1. C_Si + F near the 4H-SiC/SiO₂ interface (polar faces), 5.8 Å into the 4H-SiC from interface 1, the Si face, (0001), of 4H-SiC against SiO2: HISS (remark: one site in one model; the same calculation in HSE06 missed its lab check) +1/-1 CTL referenced to the 4H-SiC VBM 2.06 eV